{"formula": "ZrSiO4", "sg": "I41/amd, no. 141", "case": "Y at the Zr position, with the pure elements as reservoirs", "xc": "rev-vdW-DF2 with HSE06 band edges", "remark": "not checked against measurements", "defect formation enthalpy with the Fermi energy at midgap [eV]": 0.35, "stable charge state q at midgap E_F [e]": -1}
{"formula": "HfZrO4", "sg": "P21, no. 4", "case": "Al at an interstitial site, an ordered alloy, with the pure elements as reservoirs", "xc": "HSE06 hybrid DFT", "remark": "a lower state may be missing; not checked against measurements", "defect formation enthalpy with the Fermi energy at midgap [eV]": -0.38, "stable charge state q at midgap E_F [e]": 3, "formation energy in the +3 charge state with the Fermi level at the valence band maximum [eV]": -8.99, "formation energy in the +2 charge state with the Fermi level at the valence band maximum [eV]": -4.49, "formation energy in the +1 charge state with the Fermi level at the valence band maximum [eV]": 0.16, "formation energy in the 0 charge state with the Fermi level at the valence band maximum [eV]": 4.97}
{"formula": "monoclinic Ga2O3", "case": "N at an interstitial site, with the pure elements as reservoirs", "xc": "HSE06 hybrid DFT", "remark": "a lower state may be missing; not checked against measurements", "defect formation enthalpy with the Fermi energy at midgap [eV]": 4.72, "stable charge state q at midgap E_F [e]": 1, "formation energy in the +3 charge state with the Fermi level at the valence band maximum [eV]": -0.85, "formation energy in the +1 charge state with the Fermi level at the valence band maximum [eV]": 2.61, "formation energy in the 0 charge state with the Fermi level at the valence band maximum [eV]": 4.77, "formation energy in the -1 charge state with the Fermi level at the valence band maximum [eV]": 8.90}
{"formula": "In3AlAs4", "sg": "P-43m, no. 215", "case": "W at the In position, an ordered alloy, with the pure elements as reservoirs", "xc": "rev-vdW-DF2 with HSE06 band edges", "remark": "not checked against measurements", "defect formation enthalpy with the Fermi energy at midgap [eV]": 2.86, "stable charge state q at midgap E_F [e]": 1}
{"formula": "4H-SiC", "case": "K at the C position, on the 2b site with 4 Si neighbours at a mean 1.88 Å, with the pure elements as reservoirs", "xc": "HSE06 hybrid DFT", "remark": "a lower state may be missing; not checked against measurements", "defect formation enthalpy with the Fermi energy at midgap [eV]": 12.04, "stable charge state q at midgap E_F [e]": 1, "formation energy in the +4 charge state with the Fermi level at the valence band maximum [eV]": 6.86, "formation energy in the +3 charge state with the Fermi level at the valence band maximum [eV]": 7.88, "formation energy in the +2 charge state with the Fermi level at the valence band maximum [eV]": 9.03, "formation energy in the +1 charge state with the Fermi level at the valence band maximum [eV]": 10.47}
{"formula": "ZB GaAs", "case": "Cu at an interstitial site, with the pure elements as reservoirs", "xc": "HSE06 hybrid DFT", "remark": "a lower state may be missing; not checked against measurements", "defect formation enthalpy with the Fermi energy at midgap [eV]": 1.46, "stable charge state q at midgap E_F [e]": 1, "formation energy in the +1 charge state with the Fermi level at the valence band maximum [eV]": 0.78}
{"formula": "B-Ta2O5", "case": "F at an interstitial site, with the pure elements as reservoirs", "xc": "r2SCAN with HSE06 band edges", "remark": "a lower state may be missing; not checked against measurements", "defect formation enthalpy with the Fermi energy at midgap [eV]": -0.21, "stable charge state q at midgap E_F [e]": -1}
{"formula": "rhombohedral Sb2Te3", "case": "As at an interstitial site, with the pure elements as reservoirs", "xc": "rev-vdW-DF2 with HSE06 band edges", "remark": "an unsure finite-size correction; a lower state may be missing; not checked against measurements", "defect formation enthalpy with the Fermi energy at midgap [eV]": 1.61, "stable charge state q at midgap E_F [e]": -1}
{"formula": "tetragonal BaTiO3", "sg": "P4mm", "case": "B on Ti's site, with the pure elements as reservoirs", "xc": "rev-vdW-DF2 with HSE06 band edges", "remark": "the perfect host is probably unstable at 0 K; not checked against measurements", "defect formation enthalpy with the Fermi energy at midgap [eV]": 4.41, "stable charge state q at midgap E_F [e]": -1}
{"formula": "molybdenite (MoS2)", "sg": "P63/mmc, no. 194", "case": "C at the S position, with the pure elements as reservoirs", "xc": "rev-vdW-DF2 with HSE06 band edges", "remark": "not checked against measurements", "defect formation enthalpy with the Fermi energy at midgap [eV]": 3.79, "stable charge state q at midgap E_F [e]": 0.00}
{"formula": "w-AlN", "case": "Pb at the Al position, with the pure elements as reservoirs", "xc": "HSE06 hybrid DFT", "remark": "not checked against measurements", "defect formation enthalpy with the Fermi energy at midgap [eV]": 6.65, "stable charge state q at midgap E_F [e]": 1, "formation energy in the +1 charge state with the Fermi level at the valence band maximum [eV]": 3.85, "formation energy in the 0 charge state with the Fermi level at the valence band maximum [eV]": 7.33, "formation energy in the -1 charge state with the Fermi level at the valence band maximum [eV]": 10.95}
{"formula": "zinc-blende BP", "case": "La at the B position, with the pure elements as reservoirs", "xc": "HSE06 hybrid DFT", "remark": "not converged with the cell's size; a hybrid suits this metal reservoir poorly; not checked against measurements", "defect formation enthalpy with the Fermi energy at midgap [eV]": 6.76, "stable charge state q at midgap E_F [e]": 0.00, "formation energy in the +1 charge state with the Fermi level at the valence band maximum [eV]": 6.21, "formation energy in the 0 charge state with the Fermi level at the valence band maximum [eV]": 6.76}
{"formula": "InAl7N8", "sg": "Cm, no. 8", "case": "P at the N position, an ordered alloy, on the 2a site with 4 Al neighbours at a mean 1.94 Å, with the pure elements as reservoirs", "xc": "r2SCAN with HSE06 band edges", "remark": "not checked against measurements", "defect formation enthalpy with the Fermi energy at midgap [eV]": 3.12, "stable charge state q at midgap E_F [e]": 0.00}
{"formula": "baddeleyite-type HfO2", "case": "W at the Hf position, with the pure elements as reservoirs", "xc": "r2SCAN with HSE06 band edges", "remark": "not checked against measurements", "defect formation enthalpy with the Fermi energy at midgap [eV]": 5.60, "stable charge state q at midgap E_F [e]": 1}
{"formula": "ZnTe", "sg": "F-43m, no. 216", "case": "Ta at the Zn position, with the pure elements as reservoirs", "xc": "HSE06 hybrid DFT", "remark": "a hybrid suits this metal reservoir poorly; not checked against measurements", "defect formation enthalpy with the Fermi energy at midgap [eV]": 3.06, "stable charge state q at midgap E_F [e]": 1, "formation energy in the +2 charge state with the Fermi level at the valence band maximum [eV]": 1.71, "formation energy in the +1 charge state with the Fermi level at the valence band maximum [eV]": 1.90, "formation energy in the 0 charge state with the Fermi level at the valence band maximum [eV]": 3.54, "formation energy in the -1 charge state with the Fermi level at the valence band maximum [eV]": 5.56}
{"formula": "B-Nb2O5", "case": "Hf at the Nb position, with the pure elements as reservoirs", "xc": "r2SCAN with HSE06 band edges", "remark": "not checked against measurements", "defect formation enthalpy with the Fermi energy at midgap [eV]": -0.85, "stable charge state q at midgap E_F [e]": -1}
{"formula": "zinc-blende AlAs", "sg": "F-43m", "case": "Zr on Al's site, with the pure elements as reservoirs", "xc": "r2SCAN with HSE06 band edges", "remark": "not checked against measurements", "defect formation enthalpy with the Fermi energy at midgap [eV]": 0.64, "stable charge state q at midgap E_F [e]": 1}
{"formula": "cubic InAs", "sg": "F-43m, no. 216", "case": "Rh at the In position, with the pure elements as reservoirs", "xc": "r2SCAN+rVV10 with HSE06 band edges", "remark": "a lower state may be missing; not checked against measurements", "defect formation enthalpy with the Fermi energy at midgap [eV]": 1.78, "stable charge state q at midgap E_F [e]": 1}
{"formula": "sphalerite ZnSe", "case": "B at the Zn position, with the pure elements as reservoirs", "xc": "HSE06 hybrid DFT", "remark": "not checked against measurements", "defect formation enthalpy with the Fermi energy at midgap [eV]": 2.52, "stable charge state q at midgap E_F [e]": 1, "formation energy in the +1 charge state with the Fermi level at the valence band maximum [eV]": 1.31}
{"formula": "Si2ON2", "sg": "Cmc21, no. 36", "case": "Pd at an interstitial site, with the pure elements as reservoirs", "xc": "r2SCAN with HSE06 band edges", "remark": "a lower state may be missing; not checked against measurements", "defect formation enthalpy with the Fermi energy at midgap [eV]": 2.95, "stable charge state q at midgap E_F [e]": 0.00}
{"formula": "LiNbO3-type LiTaO3", "case": "Y at the Li position, with the pure elements as reservoirs", "xc": "rev-vdW-DF2 with HSE06 band edges", "remark": "not checked against measurements", "defect formation enthalpy with the Fermi energy at midgap [eV]": -3.90, "stable charge state q at midgap E_F [e]": 2}
{"formula": "monoclinic ZrO2", "sg": "P21/c, no. 14", "case": "F at the O position, on the 4e site with 3 Zr + 1 O neighbours at a mean 2.21 Å, with the pure elements as reservoirs", "xc": "rev-vdW-DF2 with HSE06 band edges", "remark": "not checked against measurements", "defect formation enthalpy with the Fermi energy at midgap [eV]": -0.92, "stable charge state q at midgap E_F [e]": 1}
{"formula": "c-BAs", "case": "Si at an interstitial site, with the pure elements as reservoirs", "xc": "HSE06 hybrid DFT", "remark": "a lower state may be missing; not checked against measurements", "defect formation enthalpy with the Fermi energy at midgap [eV]": 7.94, "stable charge state q at midgap E_F [e]": 0.00, "formation energy in the +2 charge state with the Fermi level at the valence band maximum [eV]": 6.15, "formation energy in the 0 charge state with the Fermi level at the valence band maximum [eV]": 7.94, "formation energy in the -1 charge state with the Fermi level at the valence band maximum [eV]": 9.46}
{"formula": "2H-MoSe2", "case": "Al at an interstitial site, with the pure elements as reservoirs", "xc": "r2SCAN+rVV10 with HSE06 band edges", "remark": "a lower state may be missing; not checked against measurements", "defect formation enthalpy with the Fermi energy at midgap [eV]": 1.67, "stable charge state q at midgap E_F [e]": 1}
{"formula": "bixbyite In2O3", "sg": "Ia-3", "case": "F on O's site, with the pure elements as reservoirs", "xc": "r2SCAN with HSE06 band edges", "remark": "not checked against measurements", "defect formation enthalpy with the Fermi energy at midgap [eV]": -2.34, "stable charge state q at midgap E_F [e]": 1}
{"formula": "cristobalite-like GeSe2", "sg": "I-42d, no. 122", "case": "Sn at the Ge position, with the pure elements as reservoirs", "xc": "rev-vdW-DF2 with HSE06 band edges", "remark": "not checked against measurements", "defect formation enthalpy with the Fermi energy at midgap [eV]": -0.09, "stable charge state q at midgap E_F [e]": 0.00}
{"formula": "ZnInGaO4", "sg": "R3m, no. 160", "case": "Cr at the Ga position, with the pure elements as reservoirs", "xc": "rev-vdW-DF2 with HSE06 band edges", "remark": "not checked against measurements", "defect formation enthalpy with the Fermi energy at midgap [eV]": -0.20, "stable charge state q at midgap E_F [e]": 1}
{"formula": "rutile TiO2", "sg": "P42/mnm, no. 136", "case": "C at the Ti position, with the pure elements as reservoirs", "xc": "rev-vdW-DF2 with HSE06 band edges", "remark": "not checked against measurements", "defect formation enthalpy with the Fermi energy at midgap [eV]": 6.61, "stable charge state q at midgap E_F [e]": 0.00}
{"formula": "wurtzite ZnO", "sg": "P63mc", "case": "Sr on Zn's site, with the pure elements as reservoirs", "xc": "rev-vdW-DF2 with HSE06 band edges", "remark": "not converged with the cell's size; not checked against measurements", "defect formation enthalpy with the Fermi energy at midgap [eV]": -1.71, "stable charge state q at midgap E_F [e]": 0.00}
{"formula": "cuprite Cu2O", "case": "H at the O position, with the pure elements as reservoirs", "xc": "r2SCAN with HSE06 band edges", "remark": "not checked against measurements", "defect formation enthalpy with the Fermi energy at midgap [eV]": 2.82, "stable charge state q at midgap E_F [e]": 1}
{"formula": "cubic SrTiO3", "sg": "Pm-3m, no. 221", "case": "C at an interstitial site, with the pure elements as reservoirs", "xc": "rev-vdW-DF2 with HSE06 band edges", "remark": "the perfect host is probably unstable at 0 K; a lower state may be missing; not checked against measurements", "defect formation enthalpy with the Fermi energy at midgap [eV]": 0.69, "stable charge state q at midgap E_F [e]": 4}
{"formula": "zinc-blende CdS", "case": "Hf at the Cd position, with the pure elements as reservoirs", "xc": "HSE06 hybrid DFT", "remark": "a hybrid suits this metal reservoir poorly; not checked against measurements", "defect formation enthalpy with the Fermi energy at midgap [eV]": -2.21, "stable charge state q at midgap E_F [e]": 2, "formation energy in the +2 charge state with the Fermi level at the valence band maximum [eV]": -4.32}